When Mg7In2Al2 in C2/m, no. 12 is calculated with DFT (r2SCAN), the average atomic basin volume of magnesium from Bader analysis is 10.7 Å³, the average atomic basin volume of indium from Bader analysis is 47.4 Å³ and the average atomic basin volume of aluminum from Bader analysis is 36.6 Å³.